Computed values

formula	space group	theory	interband ε2 (0.5 eV)	interband ε2 (0.75 eV)	interband ε2 (1 eV)	interband ε2 (1.25 eV)	interband ε2 (1.5 eV)	interband ε2 (2 eV)
TaNb12Bi3	Pmmm, No. 47	r²SCAN	102	76	53	45	40	28